DFT results

When Ba4CaTe5 [R-3m] is calculated with r2SCAN+SOC, the conduction-band effective mass is 0.38 m₀.